[DFT (LDA)] AsCaClZn (space group R-3m, No. 166): atomic volume = 21.4 Å3/atom